Crystal, System, Functional, Remark, Overall ΔE per removed atom [eV]
α-AlF3(01-12) at its fivefold-coordinated site, "reaction Al* + 3 F* + 3 CH3COOH(g) → Al vacancy + Al(CH3COO)3(g) + 3 HF(g) at a top Al atom (originally bonded to 5 F), 1.92 nm² slab cell", rev-vdW-DF2//r2SCAN+rVV10, r2SCAN+rVV10 missed its lab check on which materials etch, 4.53